DFT results

1. TaIrGe in F-43m, +0.8% biaxial strain in the (110) plane: PBEsol on HSE06 bands with spin–orbit coupling (remark: doubtful: the result may have an error that comes from the set-up or the analysis) mean μ_e in the strained plane at 300 K 509.4 cm² V⁻¹ s⁻¹, μ_e at 300 K (⊥ strained plane) 513.2 cm² V⁻¹ s⁻¹
2. B2NP in I-42d, ε_biax = -1.2% in the (001) plane: PBEsol on HSE06 bands with spin–orbit coupling (remark: doubtful) mean μ_e in the strained plane at 300 K 718.9 cm² V⁻¹ s⁻¹, μ_h (300 K, perpendicular to the strained plane) 266.9 cm² V⁻¹ s⁻¹
3. Sc2InAlN4 in Cmmm, -2% biaxial strain in the (100) plane: PBEsol on HSE06 bands with spin–orbit coupling (remark: doubtful) mean μ_e in the strained plane at 300 K 252.0 cm² V⁻¹ s⁻¹
4. ordered AlP0.75As0.25 in P-4m2, ε_biax = -1% in the (001) plane: PBEsol on HSE06 bands with spin–orbit coupling mean μ_e in the strained plane at 300 K 590.8 cm² V⁻¹ s⁻¹